Computed values

compound & space group & system & functional & remark & result & experimental value \\
\hline
Si2Ge5C & P3m1 & neutral carbon on the silicon site (C_Si) (next to 4 Ge), 32-site supercell & GFN1-xTB (tight binding) & - & average DOS within approximately ±0.4 eV of the Fermi level 0.176 states/eV per atom & - \\
Na & Im-3m & - & PBEsol+D3(BJ) & doubtful & average DOS within approximately ±0.4 eV of the Fermi level 0.481 states/eV per atom & - \\
CdI2 & - & 2D form & r2SCAN+D3(BJ) & - & calculated largest spacing between adjacent energy levels near the Fermi level 2.925 eV; calculated electronic gap between occupied and empty levels 2.925 eV & - \\
RbLaS2(11-20) surface & R-3m & 8.5 Å thin film & optB88-vdW & - & surface energy σ 0.77 J/m^2 & - \\
ZrSn2S6 & - & Sb substituting for Sn in a sheet, 1 in 6 & DFT-PBE & - & ΔE_sub 0.68 eV & - \\
Pd3Ni3GeSi2 & P3 & bismuth atom occupying a silicon lattice site (Bi_Si) (next to 3 Ni and 6 Pd), 1-in-6 replacement & AM05 & doubtful: it includes the strain energy of another functional's geometry & ΔE_sub 2.97 eV & - \\
YAgPb(10-10) surface & P-62m & 6.5 Å thin film & DFT-PBE & - & mean nearest-neighbour (NN) spacing 2.987 Å; film thickness t from the outermost nuclear positions 5.019 Å; shortest interatomic distance 2.913 Å & - \\
SnSi2(100) surface & C2/m & H-terminated 6.2 Å slab & revPBE & - & EA 3.66 eV & - \\
BiSb5Se2Te7 & Cm & 2D form, layer number N = 1 & HSE06@PBE & doubtful & EA 4.29 eV & - \\
TaNbC2 & R-3m & neutral tantalum on the niobium site (Ta_Nb), 28-site supercell & DFT-r2SCAN & - & mean outward NN displacement Δr around the defect -0.021 Å; maximum displacement of a host atom from its unrelaxed position 0.023 Å & - \\
CoWP(001) surface & Pnma & 13.5 Å thin film & DFT-PBEsol & - & average DOS within approximately ±0.2 eV of the Fermi level 0.685 states/eV per atom & - \\
Zr2CS MAX phase & P63/mmc & - & optB88-vdW & - & average DOS within approximately ±0.4 eV of the Fermi level 0.239 states/eV per atom & - \\
ZnInAlS4 & R3m & gallium atom occupying an indium lattice site (Ga_In), 1-in-4 replacement & PBEsol+D3(BJ) & doubtful & calculated largest spacing between adjacent energy levels near the Fermi level 1.160 eV & - \\
In2AsP(11-20) surface & P3m1 & 6.3 Å thin film & PBE0@PBE & - & calculated bandgap 2.41 eV & - \\
layered hexagonal AlN(10-10) surface & - & 5.7 Å thin film & MACE-MPA-0 (machine-learned potential) & - & surface energy σ 1.69 J/m^2 & - \\
Pd6GeSi2 & P31m & neutral palladium vacancy defect (Vac_Pd) (4-fold site), pure-element reservoirs, 27-atom supercell & DFT-PBEsol & - & E_f 1.43 eV & - \\
HfSiO4 & Cmmm & (010) surface, 13.0 Å film & DFT-PBEsol & - & surface energy σ 1.27 J/m^2 & - \\
LaMn2Ge2 & I4/mmm & - & DFT-PBE & - & net magnetization 0.80 μ_B/atom & saturation moment per atom 0.6 μB (ThCr2Si2 type, powder, 4.2 K, at 20 kOe, Faraday method) \\
CuZnSe2 & R3m & - & MACE-MPA-0 (machine-learned potential) & - & mean atomic volume 22.5 Å³ per atom & - \\
Ga2SbAs & P4mm & 2D form, N = 2 layers & DFT (LDA) & doubtful & work function 5.16 eV & - \\
CoAuSi2 & Pmc2_1 & - & DFT-PBE & - & average DOS within approximately ±0.2 eV of the Fermi level 0.335 states/eV per atom & - \\
diamond-cubic Ge & Fd-3m & (111) surface, 6.6 Å film, hydrogen-capped & DFT (LDA) & - & EA 3.30 eV & - \\
BaSrIn2O5 & Cc & - & DFT-PBE & - & calculated largest spacing between adjacent energy levels near the Fermi level 1.033 eV; calculated electronic gap between occupied and empty levels 1.033 eV & - \\
VCoB2(100) surface & I-4m2 & 4.4 Å thin film & DFT-r2SCAN & - & work function 4.61 eV & - \\
Zr8CN7 & C2/m & - & DFT-PBEsol & - & average DOS within approximately ±0.4 eV of the Fermi level 0.304 states/eV per atom & - \\
β-BiI & - & selenium atom occupying an iodine lattice site (Se_I) (site 1 of 2), 1-in-12 replacement & PET-OMat-S (machine-learned potential) & doubtful: it includes the strain energy of another functional's geometry & ΔE_sub 0.47 eV & - \\
Pt2GeSi & P21/m & (010) surface, 7.4 Å film & DFT-PBE & - & surface energy σ 1.22 J/m^2 & - \\
perovskite RbMnF3 & - & - & DFT-PBEsol & not the ground state & net magnetization 1.00 μ_B/atom & - \\
Mg2SiO4 & Fd-3m & neutral silicon on the magnesium site (Si_Mg), 28-site supercell & DFT-PBEsol & - & mean outward NN displacement Δr around the defect 0.082 Å; maximum displacement of a host atom from its unrelaxed position 0.315 Å & - \\
4H-SnS2 & P6_3mc & 2D form, layer number N = 1 & PBE+D3(BJ) & - & ΔEf -0.45 eV per atom & - \\
Hf2InC MAX phase & P63/mmc & neutral In vacancy, 32-atom cell, from the pure elements & DFT-r2SCAN & - & E_f 3.06 eV & - \\
rock-salt PbTe & Fm-3m & (001) surface, 9.6 Å film & DFT-PBEsol & - & surface energy σ 0.27 J/m^2 & - \\